Calculated properties

Task: estimate the DFT-r2SCAN result for orthorhombic ordered Sr0.5Ca0.5MgAg2 in No. 25 (remark: doubtful: the cell and its end members may not have kept one structure).
Answer: energy of mixing from SrCaAg6 and SrCaMg6 in the Pmm2 structure -92.43 meV/atom